{"formula": "SrICl3", "sg": "#160", "case": "wavelength: 1550", "xc": "crystal optics for second-harmonic generation (r2SCAN+rVV10's bands, shifted to HSE06's gap)", "walk-off of the best phase-matched direction at 1550 nm [degrees]": 3.7, "birefringence at 1550 nm": 0.202, "shortest phase-matched harmonic [nm]": 478}
{"formula": "Pb2SrCl6", "sg": "#157", "case": "wavelength: 1550", "xc": "crystal optics for second-harmonic generation (r2SCAN+rVV10's bands, shifted to HSE06's gap)", "walk-off of the best phase-matched direction at 1550 nm [degrees]": 2.6, "birefringence at 1550 nm": 0.098, "shortest phase-matched harmonic [nm]": 422}
{"formula": "PbSrBrCl3", "sg": "#31", "case": "wavelength: 1550", "xc": "crystal optics for second-harmonic generation (r2SCAN+rVV10's bands, shifted to HSE06's gap)", "walk-off of the best phase-matched direction at 1550 nm [degrees]": 0.9, "birefringence at 1550 nm": 0.084, "shortest phase-matched harmonic [nm]": 433}